{"formula": "ZnSnBr6", "sg": "R-3", "xc": "DFT (PBEsol)", "formation enthalpy [eV per atom]": -0.78}
{"formula": "Zn3SnSi2O8", "sg": "C2/m", "xc": "DFT (PBEsol)", "formation enthalpy [eV per atom]": -1.81}
{"formula": "Au9CuNi2", "sg": "Cmmm", "xc": "r²SCAN+rVV10", "remark": "doubtful: it includes the strain energy of another functional's geometry", "formation enthalpy [eV per atom]": 0.03}
{"formula": "Ti2V3Rh intermetallic", "sg": "R-3m", "xc": "AM05", "formation enthalpy [eV per atom]": -0.28}
{"formula": "indium(III) arsenate", "sg": "P21/c", "xc": "rSCAN", "formation enthalpy [eV per atom]": -1.56, "observed": "InAsO4 (phase not stated): formation enthalpy -233.8 kcal/mol (298 K)"}
{"formula": "titanium molybdenum rhenium selenide TiMoReSe6", "sg": "P3m1", "xc": "r²SCAN+rVV10", "formation enthalpy [eV per atom]": -0.69}
{"formula": "Li3NpO4", "sg": "Fmmm", "xc": "r2SCAN meta-GGA", "formation enthalpy [eV per atom]": -2.67}
{"formula": "Ni5AuCu4Bi2", "sg": "Cm", "xc": "DFT (PBEsol)", "formation enthalpy [eV per atom]": 0.14}
{"formula": "strontium sodium gold oxide Sr2NaAuO4", "sg": "P4/mmm", "xc": "MS-PBEl", "formation enthalpy [eV per atom]": -1.79}
{"formula": "Be8ZrTa3 intermetallic", "sg": "Fmmm", "xc": "PET-OMat-S (machine-learned potential)", "formation enthalpy [eV per atom]": -0.20}
{"formula": "Cd5HgSSe5", "sg": "P3m1", "xc": "DFT (PBEsol)", "formation enthalpy [eV per atom]": -0.49}
{"formula": "cobalt nickel zirconium silicide CoNiZrSi2", "sg": "F222", "xc": "PET-OMat-S (machine-learned potential)", "formation enthalpy [eV per atom]": -0.79}